Within DFT-HSE06, ordinary oxygen site in the vicinity of the interface of amorphous Al2O3 on amorphous InGa3Zn2O8 (1.2 Å into the amorphous Al2O3 from interface 2, total charge +1, reaction: O-H → H on another O, sought towards the channel's middle) (remark: one path at one site in one model; the products have a lower arrangement; not checked against measurements) is found to have an Ea,rev of 1.27 eV and a reaction energy of -0.36 eV.

wz-GaN with a cation-site Sc concentration of 16.7% (stress-free, single Ga40Sc8N48 special quasirandom structure, collective polarization reversal through the hexagonal-BN-like intermediate) was studied in r2SCAN+rVV10, where its half the switched polarization along c equals 126.2 μC/cm2, its average relative displacement of anions and cations on polarization reversal equals 1.242 Å and its average dynamical charge per anion along the switching path equals -2.99 e.

The reaction [C2H5S]* + Ru(tmm)(CO)3 → [C2H5S]Ru(tmm)(CO)2* + CO (Ru(tmm)(CO)3 = tricarbonyl(trimethylenemethane)ruthenium) at a full inhibitor layer of ethanethiol (bound by EtSH → C2H5S* + ½ H2; 5.0 per nm²), less one molecule per cell, on clean TiN(100) surface (at a gas pressure of 10 Pa, in a 1.78 nm² simulation cell) was studied in transition-state theory on r2SCAN+rVV10 (remark: not checked against measurements; an unconfirmed saddle; the separated products may be too high; with estimated vibrations), where its log₁₀ of the net reaction rate per surface site (s⁻¹) at 150 °C, side reactions ignored equals -10.9, its log₁₀ of the net reaction rate per surface site (s⁻¹) at 250 °C, side reactions ignored equals -9.2 and its log₁₀ of the net reaction rate per surface site (s⁻¹) at 350 °C, side reactions ignored equals -8.1.

Within scalar-relativistic r2SCAN, the titanium–hafnium neutral-atom pair in isolation (state: lowest found, energy reference: free atoms) (remark: not checked against measurements) is found to have an energy relative to the separated atoms at R = 0.3 Å of 8902.0 eV, an energy relative to the separated atoms at R = 0.35 Å of 5925.5 eV, an energy relative to the separated atoms at R = 0.4 Å of 4040.1 eV, an energy relative to the separated atoms at R = 0.45 Å of 2807.0 eV, an energy relative to the separated atoms at R = 0.5 Å of 2000.1 eV and an energy relative to the separated atoms at R = 0.6 Å of 1086.2 eV.

Mg on Si's site in beta-Si3N4 (P63/m) (charge -1, Cs symmetry, local vibrational mode: the 2nd highest of 3, mostly of atoms other than the defect's Mg) was studied in DFT-r2SCAN, where its fraction of the mode's kinetic energy on an N atom 1.92 Å from the defect's Mg (larger fraction of 2 such atoms) equals 0.40, its kinetic energy distribution (KED) fraction for the more weakly contributing of 2 N atoms located 1.92 Å from the defect Mg equals 0.32 and its mode kinetic energy fraction on N at 1.93 Å from the defect's Mg equals 0.04.

the reaction Ta(CH3O)* + H* → Ta* + CH3OH* on N-terminated ε-TaN(10-11) was studied in rev-vdW-DF2 (remark: this method puts whole depositions too far uphill), where its reaction energy E_rxn, non-interacting separate adsorbates equals 2.29 eV.

Within LAK on r2SCAN geometries, a Zn atom (bonded to 4 O; 3.27 Å from the defect) at an O vacancy holding one H (charge +1; as H on metal; the missing O was bonded to 2 Ga and 1 Zn; nearest metals Ga at 1.7 Å, Zn at 2.9 Å, Ga at 3.0 Å, Zn at 3.4 Å and Zn at 3.4 Å) in amorphous gallium-zinc oxide (1:2 Ga:Zn) (remark: such values missed their lab check; a learned potential made the glass) is found to have a C_Q (e²qQ/h) of ⁶⁷Zn of 17.8 MHz.

Within transition-state theory on r2SCAN-D4//PBE0-D3(BJ), the gas-phase reaction In(tBu)Cl2 → InHCl2 + Me2C=CH2 (remark: not checked against measurements) is found to have a decadic logarithm of k∞ in s⁻¹ at a temperature of 200 °C of -10.0, a decadic logarithm of k∞ in s⁻¹ at a temperature of 300 °C of -6.0 and a decadic logarithm of k∞ in s⁻¹ at a temperature of 400 °C of -3.2.

wurtzite ZnO doped with Ti (2.08% of cation sites), charge-compensated by cation vacancies (2.08% of cation sites) (stress-free, single Zn46TiO48 special quasirandom structure, collective polarization reversal through the hexagonal-BN-like intermediate) was studied in r2SCAN+rVV10 (remark: this method missed its lab check; real films switch at far lower fields), where its homogeneous-switching coercive field from the path's steepest slope, forward equals 15.2 MV/cm and its intrinsic coercive field for backward switching, from the steepest slope of the energy path equals 15.2 MV/cm.

The initial uptake of tricarbonyl(trimethylenemethane)ruthenium with no inhibitor on amorphous Si3N4 bearing 4.3 NH2 and 4.3 NH nm⁻² compared with amorphous SiO2 bearing 4.1 OH nm⁻² (precursor partial pressure 10 Pa) was studied in transition-state theory on r2SCAN+rVV10 (no better than guessing on published processes) (remark: this method missed its lab check on sticking probabilities; first steps on ideal surfaces, not a film's selectivity; one patch of a glass that a learned potential made; the limits are for a further step that takes 1 s or no time; the reference surface relaxed to a lower form; the slab has a lower form; this approach missed its lab check on selectivity), where its lower-bound log₁₀ uptake-rate ratio, Si3N4/SiO2, at 150 °C equals -6.2, its lower-bound log₁₀ uptake-rate ratio, Si3N4/SiO2, at 250 °C equals -6.6, its lower-bound log₁₀ uptake-rate ratio, Si3N4/SiO2, at 350 °C equals -5.3, its log10 of the Si3N4/SiO2 uptake rate ratio, upper limit, at 150 °C equals -2.2, its log10 of the Si3N4/SiO2 uptake rate ratio, upper limit, at 250 °C equals 0.0 and its log10 of the Si3N4/SiO2 uptake rate ratio, upper limit, at 350 °C equals 2.2.

A complex of a germanium-on-aluminum substitution and a hydrogen interstitial defect (Ge(Al)–H(i)) in corundum (alumina) (charge 0, atom: O with 3 Al at 1.89 to 1.98 Å and 1 Ge at 2.04 Å, 2.0 Å from the defect) was studied in PBEsol ΔSCF on r2SCAN geometries (remark: such values missed their lab check), where its O 1s core-level binding energy shift from the defect-free crystal equals 0.07 eV.

A surface Si atom (bonded to H and 2 Si, and to Cl of the adsorbate; level with the adsorbate-free surface's top heavy atom) beside reacted InCl3 (inserted into a surface Si-Si bond) on hydrogen-passivated Si(100)-2×1 surface with a single H on every dimer atom (at a coverage of 0.85/nm²) was studied in HSE06 ΔSCF on r2SCAN+rVV10 geometries (remark: its lab check passed, but had no case like this; other products may be lower), where its Si 2p3/2 XPS binding energy referred to the vacuum level of the surface before adsorption and calibrated to a single measured peak equals 105.24 eV and its XPS chemical shift of Si 2p3/2 from the substrate component equals 1.33 eV.

(Ca, Si)-codoped w-GaN with Ca on 8.33% and Si on 8.33% of cation sites (stress-free, Ga40Ca4Si4N48 SQS supercell, one configuration) was studied in DFT-PBEsol (remark: not checked against measurements), where its piezoelectrically stiffened longitudinal sound velocity along the c axis equals 7.70 km/s.

Within DFT-r2SCAN, an In atom (with a share of the trapped electrons; neighbours O at 2.17, 2.19, 2.26, 2.30 and 2.31 Å; nearest metal In at 2.97 Å; 3.21 Å from the defect) at interstitial H (charge -1; as a hydroxyl; nearest metals Ga at 2.5 Å, Ga at 2.5 Å, Ga at 2.8 Å, Ga at 2.9 Å and In at 3.0 Å) in amorphous InGaZnO4 (remark: such values missed their lab check, which had only other elements; a learned potential made the glass; metals trap two of the electrons, and in HSE06 such forms are almost never as stable as charge +1; includes a lasting rearrangement of the glass) is found to have a quadrupole coupling constant C_Q of ¹¹⁵In of 126 MHz and an EFG tensor asymmetry of 0.20.

dissociative ionization of gaseous ScO(OH) by electron impact to give ScO + OH⁺ + 2 e⁻ was studied in r2SCAN-D4//ωB97X-D3(BJ) (remark: not checked against measurements), where its thermochemical reaction threshold ΔE(0 K) equals 17.72 eV.

O at the Ir/TaN coincidence phase boundary, (111) plane of Ir against the Ta-terminated (0001) plane of WC-type TaN (1 solute per 1.02 nm², 16:13 surface unit cell match, twist angle 13.9°, TaN strain 2.7% and 2.7%) was studied in DFT-r2SCAN (remark: this method missed its lab check; an idealized interface, with no sites tried inside the TaN; the host has moments that may be an artifact; the conductor would break within itself first), where its effect of solute on work of separation, per solute atom, Rice-Wang (positive = cohesion-enhancing, negative = embrittling), TaN-side fracture surface carrying the solute equals -3.05 eV and its change in work of separation per unit area, solute on the TaN fracture surface equals -0.48 J/m^2.

The (10-10) IDB* in gallium nitride (P63mc) (3% tensile strain normal to the plane, including the work done against the constant normal stress) was studied in HSE06 on r2SCAN geometries (remark: not checked against measurements), where its fault energy per unit area equals 259 mJ/m².

Within ωB97M-V/SMD//B3LYP-D4 with no outer waters, [Fe(CN)5(H2O)]2− in water (octahedral, doublet, ligand bound by 5 C; ligand, in any protonation state: cyanide) is found to have an orbital energy of the HOMO of -9.977 eV, an E(LUMO) (may correspond to a diffuse state) of -0.662 eV, a ΔE_solv (continuum model) of -699.1 kJ mol⁻¹ and a dipole moment μ about the centre of mass of 11.11 D.

half-Heusler MgCuSn was studied in DFT-HSE06 (remark: not checked against measurements), where its Sharvin conductance per unit area through the (001) plane equals 0.703 ×10¹⁵ S/m², its Sharvin conductance per unit area through the (110) plane equals 0.686 ×10¹⁵ S/m², its Sharvin conductance per unit area through the (111) plane equals 0.712 ×10¹⁵ S/m² and its mean ballistic G/A, averaged over all planes equals 0.700 ×10¹⁵ S/m².

the gas-phase reaction S(OMe)2 → SH(OMe) + HCHO was studied in ωB97M(2)//PBE0-D3(BJ) (remark: not checked against measurements), where its one-step activation enthalpy at 298 K equals 343.6 kJ mol⁻¹.

polar Pca2₁ ZrO2 with cation-site fractions of 6.25% Y and 6.25% Ta ((001) film, εxx = εyy = +2%, single SQS cell (Zr28Y2Ta2O64)) was studied in r2SCAN+rVV10 (remark: not checked against measurements), where its a equals 5.379 Å, its unit-cell parameter b equals 5.170 Å and its cell length c equals 5.034 Å.

Within LC-ωPBE-D3(BJ)/SMD//B3LYP-D4, the aqueous-phase reaction in which the HO2⁻ anion oxidizes the Si-H bond of a Si(SiH3)2F-H cluster used to model silicon (multistep oxidation in 1 M etchant with 3 extra explicit solvent waters) (remark: this method missed its lab check; the change with temperature is unreliable) is found to have a log₁₀(k_TST/s⁻¹) per bond (80 °C, [etchant] = 1 M) of 0.3.

Chromium diffusing interstitially in alpha-quartz silica (P3221) (path: the lowest for long-range travel along one line, charge +2) was studied in DFT-HSE06 (remark: the supercell may bias an open shell's anisotropy; not checked against measurements), where its lowest eigenvalue of the saddle-point elastic dipole tensor relative to the orientation-averaged ground state (positive for lattice expansion) equals -0.6 eV, its ΔP2 (ΔP1 ≤ ΔP2 ≤ ΔP3), principal values of the saddle-point elastic dipole minus the orientation-averaged ground-state dipole, positive = expansive equals 0.7 eV and its highest principal value of the activation elastic dipole tensor (saddle point minus orientation-averaged ground state, positive for expansion) equals 2.9 eV.

As on C's site in B4C (Cm) (on the 2a site with 6 B neighbours at a mean 1.74 Å, with the pure elements as reservoirs) was studied in DFT-HSE06 (remark: not checked against measurements), where its ΔHf (EF = E_VBM + Eg/2) equals 2.96 eV, its energetically most favorable charge state, Fermi level halfway between VBM and CBM equals 1 e, its formation energy at the VBM for charge state +1 equals 1.06 eV and its formation energy at the VBM for charge state -1 equals 7.30 eV.

A freestanding 0.23-nm-thick (10-10)-oriented thin film of ruthenium (P63/mmc) (conduction along [0001] at 300 K, 2 layers of atoms, each face ending in Ru and cut 0.78 Å above the layer beneath) was studied in DFT-r2SCAN (remark: not checked against measurements; the relaxation wasn't fully converged; magnetic here, unlike the bulk, perhaps spuriously), where its G_ball/W equals 5.31 G₀/nm, its area-normalized ballistic conductance equals 1.75 ×10¹⁵ S/m², its Sharvin conductance per unit area relative to the bulk value equals 1.04, its CRTA conductivity divided by the bulk value at identical τ equals 0.649 and its majority-spin fraction of the ballistic conductance equals 41 %.

Within ωB97M-V//ωB97X-D3(BJ), the gas-phase dissociative electron attachment e⁻ + Ta(NtBu)H3 → TaH3⁻ + NtBu (remark: not checked against measurements) is found to have a thermochemical reaction threshold ΔE(0 K) of 5.66 eV.

SiF3 adsorbed on Si-terminated Mo3Si(110) was studied in optB88-vdW//rev-vdW-DF2 (remark: the same calculation in rev-vdW-DF2 missed its lab check), where its formation energy w.r.t. HF(g) + SiH4(g) + H2(g) equals -4.80 eV.

Within B2GP-PLYP-D3(BJ)//ωB97X-D3(BJ), the gas-phase dissociative electron attachment e⁻ + Ru(dmbd)(CO) → Ru(CO)⁻ + dmbd (dmbd: 2,3-dimethylbutadiene) (remark: not checked against measurements; spin-contaminated) is found to have a thermochemical reaction threshold ΔE(0 K) of 1.90 eV.

Zn on Li's site in ferroelectric LiTaO3 (R3c) was studied in DD-RSH-CAM (remark: this method missed its lab check on levels), where its ZPL energy for hole capture by the 0 charge state equals 6.17 eV, its lattice relaxation energy for hole capture by the 0 charge state equals 0.77 eV, its average vibrational quantum for hole capture by a center of charge 0 equals 96 meV, its Huang–Rhys factor S (lower bound, hole capture, q = 0) equals 8.0, its classical nonradiative hole-trapping barrier (defect charge 0 before capture) equals 9.42 eV and its free-to-bound emission peak (radiative hole capture, initial q = 0) equals 5.39 eV.

polar orthorhombic (Pca21) Hf0.5Zr0.5O2 with Sc on 6.25% of the cation sites and compensating vacancies on 1.56% of the O sites ((111) film at +3% biaxial strain, one quasi-random Hf15Zr15Sc2O63 cell) was studied in HSE06 on r2SCAN+rVV10 geometries (remark: not checked against measurements), where its calculated Eg (counting any defect levels) equals 5.1 eV.

Within PBEsol + Landauer transport, the Σ7 (321)[-111] symmetric tilt grain boundary in bcc V (remark: the same calculation in r2SCAN missed its lab check) is found to have a RA product of 0.563 fΩ m², an average electron reflection coefficient of 54.9 % and an area-normalised Landauer conductance, G/A of 0.9748 ×10¹⁵ S/m².

A complex of nitrogen on a lattice site and silicon on a lattice site (N(Ge)–Si(Ge)) in diamond-cubic germanium (spin magnetic moments of 1 and 0 μB in charge states 0 and -1, respectively) was studied in DD-r2SCAN (remark: the carrier changes its orbital on the way; from an extrapolated curve; such barriers missed their lab check, and real ones can be far lower), where its height of the crossing point above the initial-state minimum in the configuration coordinate diagram, electron capture at q = 0 equals 0.04 eV and its classical barrier to hole trapping by the defect in charge state -1, from configuration-coordinate curves equals 0.00 eV.